Calculated properties

Calculations on Na3AgS2 (Ibam, no. 72) (+0.5% biaxial strain in the (001) plane) with PBEsol yield a static dielectric constant ε_0 of 7.1.

With SevenNet-l3i5 (machine-learned potential), we obtain for CaPdO2 (P4/mmm, no. 123) an E_f of -1.58 eV per atom.

Calculations on ordered Hf0.5Zr0.5O2 (R-3m, no. 166) with r2SCAN yield a mean atomic volume of 10.8 Å³/atom.

Calculations on ordered MoS0.5Se1.5 (P3m1, no. 156) with PBE+D3(BJ)+SOC yield a theoretical lowest direct bandgap of 1.016 eV.

With PBEsol, we obtain for InSbAl2N4 (Pm, no. 6) a theoretical electronic band gap of 0.20 eV.

Calculations on TiVGe4 (F222, no. 22) (+3% uniaxial strain along [010]) with r2SCAN yield a unit-cell parameter a of 4.912 Å, a b-axis length of 8.762 Å, a length of lattice vector c of 8.624 Å, a volumetric mass density of 6.966 g cm⁻³, an average nearest-neighbor distance of 2.582 Å and a shortest bond length from V to its first coordination sphere of 2.591 Å.

Calculations on NiCu6Al (R-3m, no. 166) with EAM (force field) yield a lowest optical-branch frequency at the BZ center (negative for an imaginary mode) of 86.35 1/cm.

Calculations on zinc-blende GaP (F-43m) (-1% biaxial strain in the (110) plane) with GLLB-SC yield an effective mass of electrons of 0.34 m₀. Experiment gives GaP (F-43m) an electron mass of 0.25 m_e (n-type, cyclotron mass, B along [100], pulsed-field cyclotron resonance).

With PBE+D3(BJ), we obtain for TaPt3S6Se2 (P2/m, no. 10) (+2% biaxial strain in the (100) plane) an E_strain of 6.660 meV per atom and an average in-plane stress (tensile positive) of 2.973 GPa.

With HSE06@PBE, we obtain for InTaCl8 (P2, no. 3) (+1.5% biaxial strain in the (010) plane, other dimensions held) a theoretical lowest direct bandgap of 4.229 eV.

Calculations on wurtzite AlN (P63mc, no. 186) (+2% uniaxial strain along [0001]) with mBJ yield a harmonic mean of the directional hole effective masses of 0.850 m₀.

With MACE-MPA-0 (machine-learned potential), we obtain for PdCo (P-6m2, no. 187) an E_f of 0.10 eV per atom.